Formula; Symmetry; Case; Method; Result
MgCdZn2O4; P3m1; at 4 GPa; LDA; volume per atom 12.1 A^3/atom
CoCu2; I4/mmm; -; r2SCAN; magnetic moment 0.58 μ_B/atom
orthorhombic BAl₆PAs₆; Imm2, orthorhombic; -; PET-MAD-S 1.6 (machine-learned potential); volume per atom 21.2 A^3/atom
platinum diselenide; -; 2D sheet, +2.4% in-plane uniaxial strain perpendicular to the shortest lattice vector; GLLB-SC; calculated energy gap 1.83 eV